{"compound": "4H-SiC", "space_group": "P63mc", "system": "Ca on Si's site, 4H polytype, charge -1, spin 1/2, on the quasi-cubic site of Si, about Cs symmetry", "method": "DD-PBE0 on HSE06 geometries", "total net spin on carbon atoms [electrons]": 0.90, "total net spin on calcium atoms [electrons]": 0.07, "total net spin on silicon atoms [electrons]": 0.04}